WBaSe4 (space group No. 141), -2% biaxial strain in the (001) plane by LAK → calculated direct gap Eg,dir 1.257 eV
In2AlP2As (space group P3m1) by PBEsol (remark: doubtful) → direction-averaged optical dielectric constant 10.71, lattice thermal conductivity (κxx + κyy + κzz)/3 at 300 K 31.09 W/m·K, κL (⊥ c, 300 K) 33.61 W/m·K, c-axis component of the lattice thermal conductivity tensor at 300 K 26.03 W/m·K, average κL at 300 K (isotopically pure) 31.20 W/m·K, n∞ (orientational average) 3.273
Zn2GaNO2 (space group Cmc21) by PBEsol (remark: doubtful) → direction-averaged optical dielectric constant 5.373, lattice thermal conductivity (κxx + κyy + κzz)/3 at 300 K 35.00 W/m·K, average κL at 300 K (isotopically pure) 37.13 W/m·K, n∞ (orientational average) 2.318
V2Ta4C3 (space group No. 156) by HSE12s+SOC → calculated band gap 0.00 eV